| formula | symmetry | functional | electronic specific heat coefficient γ [mJ/(mol K²)] |
|---|---|---|---|
| HfRhSi | No. 62 | PBEsol with the coupling to phonons | 7.54 |
| Hf<sub>3</sub>Nb<sub>3</sub>H | No. 25 | PBEsol with the coupling to phonons | 41.82 |